{"formula": "Al2Ba3Si2H2", "sg": "R-3m, rhombohedral", "xc": "r2SCAN+rVV10", "net magnetic moment [μB/atom]": 0.00}
{"formula": "PbFCl-type calcium fluorochloride", "xc": "r2SCAN", "net magnetic moment [μB/atom]": 0.00}
{"formula": "ordered Rb0.5Li0.5ScO2", "sg": "R-3m, rhombohedral", "xc": "r2SCAN", "net magnetic moment [μB/atom]": 0.00}
{"formula": "Sn3Tl4Ir8Mg3", "sg": "P4/mmm, tetragonal", "xc": "r2SCAN", "net magnetic moment [μB/atom]": 0.00}
{"formula": "Ir4AcB4", "sg": "P4_2/n, tetragonal", "xc": "PBEsol", "net magnetic moment [μB/atom]": 0.00}
{"formula": "Bi2SrKO6", "sg": "R3, rhombohedral", "xc": "r2SCAN", "net magnetic moment [μB/atom]": 0.00}
{"formula": "rubidium tin bromide", "sg": "P4/mbm, tetragonal", "xc": "r2SCAN+rVV10", "net magnetic moment [μB/atom]": 0.00}
{"formula": "NdPO4", "sg": "P21/c", "xc": "r2SCAN", "remark": "4f moments left out", "net magnetic moment [μB/atom]": 0.00}
{"formula": "L12 TiPt3", "sg": "Pm-3m", "xc": "r2SCAN", "net magnetic moment [μB/atom]": 0.00}
{"formula": "TiK2TeO6", "sg": "R3, rhombohedral", "xc": "r2SCAN", "net magnetic moment [μB/atom]": 0.00}
{"formula": "InNi4Tb", "sg": "F-43m, cubic", "xc": "r2SCAN", "remark": "4f moments left out", "net magnetic moment [μB/atom]": 0.00}
{"formula": "AlC3N3", "sg": "Fm-3m, cubic", "xc": "r2SCAN+rVV10", "net magnetic moment [μB/atom]": 0.00}